Compound	Space group	Case	Theory	Result	observed
ZrO2	P-31m	no spin	r2SCAN+U+rVV10	theoretical band gap Eg 3.82 eV	ZrO2 (phase not stated): band gap = 5.8 eV
BaPdSi	P213	(201) surface plane	r2SCAN meta-GGA	WF 3.01 eV	-
Cs2GeCl6	Fm-3m	-	r2SCAN meta-GGA	density 3.32 g/cm3; E_hull (compound itself excluded from the hull) -52 meV per atom; cohesive energy Ec 3.11 eV atom⁻¹	density = 3.45 g/cm³ ((NH4)2PtCl6 type, single crystal)
B2 TiZn	-	(211) surface plane	r2SCAN meta-GGA	WF 3.94 eV	-
Zr4GaN2	P63/mmc	(10-11) surface plane	r2SCAN meta-GGA	WF 3.59 eV	-
Ag2CdSiTeS3	Cm	-	a fit to the RPA's screening (on r2SCAN's bands)	inverse screening length 1.25 Å⁻¹	-
InAl8	I4/mmm	-	r2SCAN meta-GGA	G-modulus 28 GPa; tensile modulus 76 GPa	-
AuBe8Sn3Si4As16	I-4	-	r2SCAN meta-GGA	ΔHf -0.20 eV atom⁻¹	-
Ti2Ta2In	R-3m	(10-14) surface plane	r2SCAN meta-GGA	WF 3.36 eV	-
Cu2CdSnTe2S2	Fmm2	-	r2SCAN meta-GGA	bulk modulus B0 57 GPa	-
BiTiO3Br	C2/m	-	r2SCAN+rVV10	G-modulus 28 GPa; tensile modulus 72 GPa	-
GdFe4Al8	I4/mmm	-	r2SCAN meta-GGA	ΔHf -0.37 eV atom⁻¹	-
Ag7Sn3	P21/m	-	r2SCAN+rVV10	net spin moment 0.00 μ_B/atom	-
Pd4Cu3Si	I4/mmm	-	r2SCAN meta-GGA	net spin moment 0.00 μ_B/atom	-
CrSnAsO6	P42nm	-	r2SCAN+U	net spin moment 0.00 μ_B/atom	-
Sr4Os6O19	I23	-	r2SCAN meta-GGA	ΔHf -1.81 eV atom⁻¹	-